Task: estimate the DFT-r2SCAN result for Sc3TiIn4 [P4/mmm].
Answer: magnetization 0.038 T and P(E$_F$) 36 %

Task: estimate the r²SCAN+rVV10 result for ZrPm$_2$Cs$_2$Se$_6$ [C2/m, monoclinic].
Answer: ΔE$_f$ -1.90 eV per atom

Q: What does r²SCAN+rVV10 give for BiSn$_3$ [P4/mmm, tetragonal]?
A: The bandwidth of hyperbolic dispersion is 0.00 eV and the average interband ε₂ between 800 and 2500 nm is 64.

Task: estimate the DFT-r2SCAN result for HfTi3N [Pmn21].
Answer: calculated band-gap energy 0.00 eV

Task: estimate the r²SCAN+SOC result for GaRuV$_2$ [F-43m, cubic].
Answer: orbital magnetic moment of ruthenium with spins along the a axis 0.007 μ_B

Q: What does DFT-r2SCAN give for Ca2Zn4Ga3Sn [P-4m2]?
A: The mean Bader charge on calcium atoms is 1.40 e, the mean Bader charge on zinc atoms is -0.27 e, the mean Bader charge on gallium atoms is -0.48 e and the mean Bader charge on tin atoms is -0.29 e.

Q: What does DFT-r2SCAN give for NpCeSr$_2$N$_4$ [P2/m, monoclinic]?
A: The conduction-band density-of-states effective mass is 1.2 m₀, the N$_C$ (300 K) is 3.2e+19 per cm³, the splitting between the lowest CB and the next like-spin CB is 0.00 eV, the absolute energy difference between the majority- and minority-spin conduction band edges is 0.13 eV, the hole effective mass is 1.4 m₀ and the density-of-states mass m$_d$* for holes is 0.89 m₀.

Task: estimate the r²SCAN+rVV10 result for Bi$_2$Sr$_6$AsSe [P2$_1$/c, monoclinic].
Answer: mean Sr Bader volume 23.9 Å3, mean Bi Bader volume 69.6 Å3, mean As Bader volume 48.6 Å3 and mean Se Bader volume 44.6 Å3